DFT results

Y2PtB10 (Pbam, no. 55) was studied in r2SCAN, where its formation energy equals -0.6 eV per atom.